With DFT-LDA, we obtain for neutral V_S (site 3 of 6) in Cd1 S6 Te2 Zn7 in P3m1, No. 156 (48-atom supercell) a calculated largest energy gap near the Fermi level of 0.224 eV and a calculated energy of the lowest unoccupied state relative to the highest occupied state of 0.224 eV.
Calculations on Nb1 O7 Y3 in C2221, No. 20 with r²SCAN yield a calculated largest energy gap near the Fermi level of 3.356 eV and a calculated energy of the lowest unoccupied state relative to the highest occupied state of 3.356 eV.